First-principles data

With r2SCAN, we obtain for AlNiPd4Pt8 (space group Amm2) (remark: the magnetic order is undecided) a net magnetic moment μ of 0.22 μB per atom.
With r2SCAN, we obtain for AsB6N4 (space group P-3) a net magnetic moment μ of 0.00 μB per atom.
With r2SCAN, we obtain for Ga4V7O16 (space group R-3m) (remark: the magnetic order is undecided) a net magnetic moment μ of 0.00 μB per atom.
Calculations on O4RhV (space group P-42_1m) with r2SCAN yield a net magnetic moment μ of 0.00 μB per atom.
Calculations on CuInS4Sn thiospinel (space group Imma) with r2SCAN yield a net magnetic moment μ of 0.00 μB per atom.
Calculations on BaFMgSb (space group P4/nmm) with r²SCAN+rVV10 yield a net magnetic moment μ of 0.00 μB per atom.
With r2SCAN, we obtain for CaCl6Mg2 (space group P-31m) a net magnetic moment μ of 0.00 μB per atom.
Calculations on CsISe2Si6Te4Zr6 (space group Cmcm) with r²SCAN+rVV10 yield a net magnetic moment μ of 0.00 μB per atom.